First-principles data

r²SCAN+rVV10 run on α-cristobalite SiO2(101) with 4.9 single silanols per nm², reaction Ge-O-H* + SiH3(NiPr2) → Ge-O-SiH3* + HNiPr2 (next cycle's ligand exchange; following O-H* + GeCl4 → O-GeCl3* + HCl and then O-GeCl3* + H2O → O-GeCl2(OH)* + HCl and then O-GeCl2(OH)* + H2O → O-GeCl(OH)2* + HCl and then O-GeCl(OH)2* + H2O → O-Ge(OH)3* + HCl; the grafted Ge is bonded to one O of the surface), 1.63 nm² cell (remark: the saddle covers only a later part of the step) finished: change in the supercell dipole moment along the outward surface normal from the pre-reaction surface to the TS = 0.29 e Å
r²SCAN+rVV10 run on H-passivated Si(111), reaction GeH3SiH3(g) + H* → GeH3* + SiH4(g) (exchange with a surface group; the molecule's Ge atom gives one of its own H atoms to the leaving group, and takes the surface's) at a surface Si atom, simulation box cross-sectional area: 1.15 nm2 finished: outward dipole of the supercell after the reaction and removal of any gaseous by-product, minus that of the pre-reaction surface = -0.01 e Å
r²SCAN+rVV10 run on Ge(110) surface with each topmost Ge atom bonded to one H atom, etch step (*Ge)(*GeH)2GeH + Br2(g) → (*Ge)(*GeH)GeHBr + *GeHBr (Br2 breaking the Ge-Ge chain bond), simulation box with 1.36 nm² in-plane area finished: Δμ_⊥ per cell (outward positive, post-step minus pre-step surface, any gas product gone) = -0.31 e Å